Computed values

| Compound | Case | Method | Remark | Result |
|---|---|---|---|---|
| tetragonal P42/nmc Hf0.5Zr0.5O2 with Be substituting 3.12% of the cation sites and charge-compensating vacancies on 1.56% of the O sites | 0 GPa, Zr16Hf15BeO63 quasirandom supercell, single configuration | HSE06 hybrid DFT | the same calculation in r2SCAN+rVV10 missed its lab check; the tetragonal cell is distorted, and is tetragonal only on average; the cell is held, and may deform if free | mean static permittivity (at fixed strain) 41.9; lowest principal static permittivity (at fixed strain) 19.8; middle principal static permittivity (at fixed strain) 43.3; highest principal static permittivity (at fixed strain) 62.5 |
| rutile-type TiO2 with 2 substitutional Nd on the Ti sublattice and 1 vacancy on the O sublattice per 12-formula-unit cell | lowest-energy arrangement identified, unstressed, P1, a ≤ b in the ideal rutile setting, single-domain constant-strain response at 0 K | DFT-LDA | the same calculation in r2SCAN+rVV10 missed its lab check; the rutile cell is partly reconstructed; the rutile cell can't hold a distortion that may lower it; the cell is polar, so this may be a frozen ferroelectric's response; undoped rutile TiO2 comes out much too soft | mean static permittivity 45.7; static permittivity along a 48.1; static permittivity along b 54.6; static permittivity along c 34.4 |
| polar orthorhombic (Pca21) ZrO2 with Ti on 6.25% of the cation sites | (001) film at 0% biaxial strain, one quasi-random Zr30Ti2O64 cell | DFT (PBEsol) | not checked against measurements | mean static permittivity (at fixed strain) 29.2; static permittivity normal to the film (at fixed strain) 31.0; mean optical permittivity 5.64; static permittivity along the long axis a (at fixed strain) 24.4; static permittivity along b (at fixed strain) 32.3; static permittivity along the polar axis c (at fixed strain) 31.0 |
| 6.25 cat.% W-doped tetragonal Hf0.5Zr0.5O2 (P42/nmc) with compensating vacancies on 3.12% of cation sites | 0 GPa, Zr15Hf14W2O64 quasirandom supercell, single configuration | r2SCAN+rVV10 | this method missed its lab check; the tetragonal cell is distorted, and is tetragonal only on average | mean static permittivity (at fixed strain) 37.7; lowest principal static permittivity (at fixed strain) 23.0; middle principal static permittivity (at fixed strain) 36.9; highest principal static permittivity (at fixed strain) 53.3 |
| rutile-type TiO2 with 2 substitutional Ga on the Ti sublattice and 1 vacancy on the O sublattice per 8-formula-unit cell | coherent (110) epitaxy on IrO2, most stable of the configurations tested, P1, ideal rutile setting with a ≤ b, single-domain state at 0 K, strain held fixed | DFT-LDA | the same calculation in r2SCAN+rVV10 missed its lab check; for one orientation of the dopants; the cell is polar, so this may be a frozen ferroelectric's response; undoped rutile TiO2 comes out much too soft | mean static permittivity 75.2; static permittivity normal to the film 72.4; static permittivity along a 51.2; static permittivity along b 69.3; static permittivity along c 105 |
| tetragonal P42/nmc Hf0.5Zr0.5O2 with Mg substituting 3.12% of the cation sites and charge-compensating vacancies on 1.56% of the O sites | Zr16Hf15MgO63 SQS supercell, one configuration, matched to the polar phase's (001) plane at -2% biaxial strain, own lowest-energy orientation | DFT-LDA | the same calculation in r2SCAN+rVV10 missed its lab check | mean static permittivity (at fixed strain) 42.4; static permittivity normal to the film (at fixed strain, with its fourfold axis along the film's normal) 19.8; lowest principal static permittivity (at fixed strain) 19.8; middle principal static permittivity (at fixed strain) 48.1; highest principal static permittivity (at fixed strain) 59.4 |
| monoclinic (P21/c) HfO2 with Al on 12.5% of the cation sites, Ti on 6.25% of the cation sites and compensating vacancies on 3.12% of the O sites | stress-free, one quasi-random Hf26Al4Ti2O62 cell | DFT (PBEsol) | - | mean static permittivity (at fixed strain) 18.3; lowest principal static permittivity (at fixed strain) 15.9; middle principal static permittivity (at fixed strain) 18.7; highest principal static permittivity (at fixed strain) 20.3 |
| tetragonal (P42/nmc) HfO2 with Al on 6.25% of the cation sites and F on 3.12% of the anion sites | stress-free, one quasi-random Hf30Al2O62F2 cell | r2SCAN meta-GGA | the same calculation in r2SCAN+rVV10 missed its lab check; the tetragonal cell is distorted, and is tetragonal only on average; the cell is held, and may deform if free; functionals disagree widely; the atoms moved further after the cell was relaxed, which leaves some stress | mean static permittivity (at fixed strain) 60.5; lowest principal static permittivity (at fixed strain) 18.4; middle principal static permittivity (at fixed strain) 44.4; highest principal static permittivity (at fixed strain) 118.6 |
| Ge-doped monoclinic Hf0.5Zr0.5O2 (P21/c) with 6.25% of cation sites substituted | Hf15Zr15Ge2O64 SQS supercell, one configuration, matched to the polar phase's (001) plane at 0% biaxial strain, own lowest-energy orientation | DFT-LDA | not checked against measurements | mean static permittivity (at fixed strain) 18.8; static permittivity normal to the film (at fixed strain, with its long axis along the film's normal and its twofold axis in the film's plane) 15.7; mean optical permittivity 5.16; lowest principal static permittivity (at fixed strain) 15.5; middle principal static permittivity (at fixed strain) 20.1; highest principal static permittivity (at fixed strain) 20.9 |
| Ruddlesden-Popper Sr3Ti2O7 with 2 K_Sr + 2 Ta_Ti in a supercell of 2 formula units | lowest arrangement found, stress-free, space group C2, the ideal Ruddlesden-Popper cell's axes a ≤ b, single domain at 0 K and fixed strain | DFT (PBEsol) | the same calculation in r2SCAN+rVV10 missed its lab check; a very soft mode makes the permittivity uncertain along one axis; the cell is polar, so this may be a frozen ferroelectric's response | mean static permittivity 110; static permittivity along a 159; static permittivity along b 156; static permittivity along c 15.4 |
| RP Ba2TiO4 | coherent (001) film at -2% biaxial strain, one I4/mmm domain, ideal R-P cell axes chosen so that a ≤ b, 0 K, strain held constant | DFT-LDA | the same calculation in r2SCAN+rVV10 missed its lab check | mean static permittivity 46.6; static permittivity normal to the film 21.9; static permittivity along a 59.0; static permittivity along b 59.0; static permittivity along c 21.9 |
| tetragonal (P42/nmc) ZrO2 with uncompensated vacancies on 4.69% of the O sites | stress-free, Zr32O61 cell | DFT (PBEsol) | the same calculation in r2SCAN+rVV10 missed its lab check | mean static permittivity (at fixed strain) 50.3; lowest principal static permittivity (at fixed strain) 20.4; middle principal static permittivity (at fixed strain) 63.3; highest principal static permittivity (at fixed strain) 67.3 |
| ZrO2 (T phase, P42/nmc symmetry) | lattice-matched to the polar phase's (111) plane under +2% biaxial strain, in its own preferred orientation by energy | r2SCAN+rVV10 | this method missed its lab check; functionals disagree widely | mean static permittivity (at fixed strain) 77.5; static permittivity normal to the film (at fixed strain, with its fourfold axis at about 55° to the film's normal) 32.8; lowest principal static permittivity (at fixed strain) 17.5; middle principal static permittivity (at fixed strain) 43.2; highest principal static permittivity (at fixed strain) 171.6 |
| tetragonal P42/nmc ZrO2 with Gd substituting 6.25% of the cation sites and charge-compensating vacancies on 1.56% of the O sites | Zr30Gd2O63 SQS supercell, one configuration, matched to the polar phase's (111) plane at +1% biaxial strain, own lowest-energy orientation | r2SCAN+rVV10 | this method missed its lab check | mean static permittivity (at fixed strain) 50.4; static permittivity normal to the film (at fixed strain, with its fourfold axis at about 55° to the film's normal) 32.4; lowest principal static permittivity (at fixed strain) 20.4; middle principal static permittivity (at fixed strain) 41.1; highest principal static permittivity (at fixed strain) 89.7 |
| perovskite SrTiO3 with 7 Sn for Ti in 8 formula units | one quasi-random cell, stress-free, space group P-1, pseudocubic axes a ≤ b ≤ c, single domain at 0 K and fixed strain | DFT (PBEsol) | the same calculation in r2SCAN+rVV10 missed its lab check; omits the quantum motion that keeps real SrTiO3 non-polar | mean static permittivity 22.3; static permittivity along a 23.0; static permittivity along b 22.4; static permittivity along c 21.5 |
| Sc-substituted m-phase ZrO2 (P21/c) with a Sc cation fraction of 6.25% and a compensating O-vacancy fraction of 1.56% | Zr30Sc2O63 SQS supercell, one configuration, matched to the polar phase's (111) plane at +1% biaxial strain, own lowest-energy orientation | r2SCAN meta-GGA | not checked against measurements | mean static permittivity (at fixed strain) 21.3; static permittivity normal to the film (at fixed strain, with its long axis at about 55° to the film's normal, its twofold axis at about 55° to the film's normal and the normal within its obtuse angle) 22.6; mean optical permittivity 4.97; lowest principal static permittivity (at fixed strain) 18.9; middle principal static permittivity (at fixed strain) 22.1; highest principal static permittivity (at fixed strain) 22.9 |
| Gd-substituted m-phase HfO2 (P21/c) with a Gd cation fraction of 6.25% and a compensating O-vacancy fraction of 1.56% | Hf30Gd2O63 SQS supercell, one configuration, matched to the polar phase's (111) plane at +2% biaxial strain, own lowest-energy orientation | DFT-LDA | not checked against measurements | mean static permittivity (at fixed strain) 18.2; static permittivity normal to the film (at fixed strain, with its long axis at about 55° to the film's normal, its twofold axis at about 55° to the film's normal and the normal within its obtuse angle) 18.8; mean optical permittivity 5.07; lowest principal static permittivity (at fixed strain) 15.4; middle principal static permittivity (at fixed strain) 19.4; highest principal static permittivity (at fixed strain) 19.8 |
| Lu-doped polar orthorhombic ZrO2 (Pca2₁) with Lu on 6.25% of cation sites and charge-compensating vacancies on 1.56% of O sites | 0 GPa, Zr30Lu2O63 quasirandom supercell, single configuration | r2SCAN+rVV10 | - | mean static permittivity (at fixed strain) 24.9; static permittivity along the long axis a (at fixed strain) 21.0; static permittivity along b (at fixed strain) 26.1; static permittivity along the polar axis c (at fixed strain) 27.5 |
| RP Sr2TiO4 | coherent (001) film at +1% biaxial strain, one I4/mmm domain, ideal R-P cell axes chosen so that a ≤ b, 0 K, strain held constant | DFT-LDA | the same calculation in r2SCAN+rVV10 missed its lab check | mean static permittivity 82.0; static permittivity normal to the film 17.6; static permittivity along a 114; static permittivity along b 114; static permittivity along c 17.6 |
| polar Pca2₁ ZrO2 with cation-site fractions of 3.12% Al and 3.12% Ta | 0 GPa, Zr30AlTaO64 quasirandom supercell, single configuration | DFT (PBEsol) | - | mean static permittivity (at fixed strain) 26.8; static permittivity along the long axis a (at fixed strain) 22.5; static permittivity along b (at fixed strain) 29.3; static permittivity along the polar axis c (at fixed strain) 28.6 |
| tetragonal (P42/nmc) ZrO2 with Be on 3.12% of the cation sites and compensating vacancies on 1.56% of the O sites | clamped to the polar phase's (111) plane at 0% biaxial strain, in its own lowest orientation, one quasi-random Zr31BeO63 cell | r2SCAN+rVV10 | this method missed its lab check | mean static permittivity (at fixed strain) 40.8; static permittivity normal to the film (at fixed strain, with its fourfold axis at about 55° to the film's normal) 37.1; lowest principal static permittivity (at fixed strain) 19.7; middle principal static permittivity (at fixed strain) 46.1; highest principal static permittivity (at fixed strain) 56.7 |
| P21/c monoclinic ZrO2 with 6.25% La and 3.12% Ge cation-site substitution and 1.56% compensating O-site vacancies | 0 GPa, Zr29La2GeO63 quasirandom supercell, single configuration | r2SCAN meta-GGA | - | mean static permittivity (at fixed strain) 21.8; lowest principal static permittivity (at fixed strain) 18.2; middle principal static permittivity (at fixed strain) 22.0; highest principal static permittivity (at fixed strain) 25.3 |
| ZrO2 (polar orthorhombic, Pca2_1) co-doped with Y on 3.12% and Ga on 3.12% of cation sites, with charge-compensating vacancies on 1.56% of the O sublattice | 0 GPa, Zr30YGaO63 quasirandom supercell, single configuration | r2SCAN meta-GGA | - | mean static permittivity (at fixed strain) 26.8; static permittivity along the long axis a (at fixed strain) 21.9; static permittivity along b (at fixed strain) 27.8; static permittivity along the polar axis c (at fixed strain) 30.8 |
| tetragonal (P42/nmc) Hf0.5Zr0.5O2 with Al on 6.25% of the cation sites, Si on 3.12% of the cation sites and compensating vacancies on 1.56% of the O sites | stress-free, one quasi-random Zr15Hf14Al2SiO63 cell | DFT-LDA | the same calculation in r2SCAN+rVV10 missed its lab check; the tetragonal cell is distorted, and is tetragonal only on average | mean static permittivity (at fixed strain) 29.7; lowest principal static permittivity (at fixed strain) 19.5; middle principal static permittivity (at fixed strain) 33.7; highest principal static permittivity (at fixed strain) 35.9 |